the reaction Ru(acac)(CO)2* → Ru(CO)2* + acac* on Al/Ru-terminated RuAl(110) (acac: acetylacetonate) was studied in rev-vdW-DF2 (remark: DFT didn't follow the whole path), where its r(Ru···O) of the scissile bond in the transition structure equals 2.11 Å, its magnitude of the TS imaginary frequency with the slab atoms held fixed equals 103 1/cm, its net adsorbate charge at the transition state from Bader analysis equals -1.87 e and its ZPE correction to E_a,fwd equals -0.02 eV.